clean Ag(111), ordered monolayer of the phosphonic acid C12H27O3P (R-PO(OH)2 → RPO3H* + ½ H2, R = dodecyl), Γ = 3.47 molecules nm⁻², 1/cell by r2SCAN+rVV10 on rev-vdW-DF2 geometries (remark: this kind of calculation missed its lab check; such changes were mostly too negative) → work function shift ΔΦ on coating -0.55 eV
clean TiN(100), reaction [C5H7O2]* + WF6 → F* + [C5H7O2]WF5* at a full inhibitor layer of acetylacetone (enol) (bound by Hacac → C5H7O2* + ½ H2; 3.4 per nm²), less one molecule per cell,, A = 1.78 nm² per cell by optB88-vdW//r2SCAN+rVV10 (remark: not checked against measurements; from a constrained structure, not a true saddle; its electronic state is in doubt; the adsorbed precursor is ionized, so this holds only at about one per cell) → activation energy Ea referenced to the adsorbed state 0.73 eV
hydroxylated α-cristobalite SiO₂(101) with 4.9 single silanols per nm², reaction O-SiH(NMe2)2* + O3 → O-Si(NMe2)2(OOOH)* (oxidant's insertion; following O-H* + SiH(NMe2)3 → O-SiH(NMe2)2* + HNMe2; the grafted Si is bonded to one O of the surface), A = 1.63 nm² per surface cell by HSE06-D3(BJ)//r2SCAN+rVV10 (remark: not checked against measurements; one determinant describes ozone poorly) → Ea (relative to the adsorbed state) 0.29 eV, transition-state energy relative to the separated reactants 0.03 eV, reverse activation energy 3.76 eV
initially unpassivated copper (100) surface with oxygen adsorbed to an areal density of 11.8 atoms/nm², surface area of 1.01 nm² per cell by r2SCAN+rVV10 (remark: a rebuilt layer, which a real surface needn't reach) → number of back bonds broken in the simulation cell 40
Hf₀.₅Zr₀.₅O₂:La,Ga (P21/c monoclinic), La on 6.25% and Ga on 6.25% of cation sites, compensating vacancies on 3.12% of O sites, fully relaxed Hf₁₄Zr₁₄La₂Ga₂O₆₂ supercell, one special quasi-random structure by hybrid DFT (HSE06) (remark: not checked against measurements) → theoretical E_gap (counting any defect levels) 5.5 eV
amorphous In-Ga-Zn oxide (In:Ga:Zn = 2:3:1), O atom (bonded to 3 In and 1 Zn at 2.08 to 2.19 Å), defect-free, quenched sample 1 by HSE06 on r2SCAN geometries (remark: such values missed their lab check; a learned potential made the glass) → C_Q(¹⁷O) 3.38 MHz
gas-phase electron-impact dissociative ionization YBr + e⁻ → Br⁺ + Y + 2e⁻ by r2SCAN-D4//ωB97X-D3(BJ) (remark: not checked against measurements; includes a large, rough spin-orbit shift; an atom's spin-orbit lowering may be too small) → minimum energy thermochemically required for the reaction at 0 K 16.13 eV
amorphous HfSiO4, reaction Hf-O + NH3 → Hf-NH2 + H-O of one molecule with one Hf-O bond, at one 1.97 Å bond picked for a low transition state and for a low product, with the attacked Hf bonded to 6 O, and the leaving O to 2 Hf at an angle of 107° to the bond by r2SCAN on r2SCAN+rVV10 geometries (remark: barely checked against measurements; a learned potential made the glass; other bonds change too; probably about 0.2 eV too low, to judge by coupled cluster on molecules; the search is unsure in glasses with a metal; the attacked bond doesn't fully break) → relative TS energy ΔETS (w.r.t. the gas-phase reactant and guest-free glass) 0.30 eV